Calculated properties

PET-OMat-S (machine-learned potential) gives ordered Ge2.5Si1.5C3 (Cm) a K0 of 146 GPa.
PBEsol gives CuFe2Cr (I4/mmm) (remark: doubtful) a K0 of 192 GPa.
MACE-MPA-0 (machine-learned potential) predicts that HfPd2In (P4/mmm) has a K0 of 94 GPa.
MACE-MPA-0 (machine-learned potential) predicts that Al4Au3Ru (P4/mmm) has a K0 of 145 GPa.
PET-OMat-S (machine-learned potential) predicts that CaCu2GeSe4 (I-42m) has a K0 of 47 GPa.
MEAM (force field) gives Mo3Pt5 (Cmmm) (remark: doubtful: it relaxed to a cell whose proportions differ from the given one's by over 8%) a K0 of 259 GPa.
HSE06 predicts that Ir2PdSi2 (P-3m1) has a K0 of 216 GPa.
SevenNet-0 (machine-learned potential) gives SnFeRuZr (F-43m) a K0 of 154 GPa.
PET-OMat-S (machine-learned potential) gives Ag3Pt4W (I4/mmm) a K0 of 170 GPa.
PBEsol gives CdCa (Pnma) a K0 of 32 GPa.
PBEsol gives Mg3BeSe2Te2 (Pmm2) a K0 of 47 GPa.
PBEsol gives InBPSb (P-4m2) a K0 of 70 GPa.
BEEF-vdW gives In3Os (P42/mnm) a K0 of 86 GPa.
r2SCAN gives PbCaSeO6 (P312) a K0 of 103 GPa.
PET-MAD-S 1.6 (machine-learned potential) gives PtAuAg2 (R-3m) a K0 of 134 GPa.
PBEsol predicts that Zn3CuBa (Pm-3m) has a K0 of 53 GPa.
r2SCAN gives Hg2Ba (Imma) a K0 of 21 GPa.
r2SCAN+D3(BJ) gives wurtzite HgS a K0 of 61 GPa. In the lab, HgS (α (cinnabar), P3121) shows a bulk modulus of 19.4 GPa (298 K).
PBEsol gives Ga2PdMn (P4/mmm) (remark: not the ground state) a K0 of 156 GPa.
PBEsol gives La8W2Te4SeS (C2/m) (on the lattice of La8Sb2Te4SeS) a K0 of 50 GPa.
PET-OMat-S (machine-learned potential) predicts that Pt4Co5 (I4/mmm) has a K0 of 150 GPa.
SevenNet-l3i5 (machine-learned potential) gives InHgSbSe (R3m) (on the lattice of CdInSbSe) a K0 of 41 GPa.
SevenNet-0 (machine-learned potential) gives Ni5MnFe2 (Pmmm) a K0 of 143 GPa.
PET-OMAD-S+D3(BJ) (machine-learned potential) gives CdRbCl2Br (P4/mmm) a K0 of 35 GPa.
PET-OMat-S (machine-learned potential) predicts that PbTa8 (I4/mmm) has a K0 of 162 GPa.
PBEsol gives PtCoGeSi3 (R3m) a K0 of 163 GPa.
PBEsol gives IrPtBa2Sb2 (P-6m2) a K0 of 68 GPa.
PBEsol gives GaSb (Pa-3) a K0 of 52 GPa. Measurements on GaSb (F-43m) find a bulk modulus of 56.4 GPa (single crystal, 298 K, from single-crystal elastic constants).
r2SCAN predicts that SnSc2Sb (Cmcm) has a K0 of 71 GPa.
PET-OMAD-S (machine-learned potential) predicts that ordered Sr0.5Ca0.5CrO4 (I-4m2) has a K0 of 68 GPa.
EAM (force field) predicts that AgNiTi4 (P4/mmm) has a K0 of 105 GPa.
PET-OMat-S (machine-learned potential) predicts that Ta3W2Nb3 (Imm2) has a K0 of 201 GPa.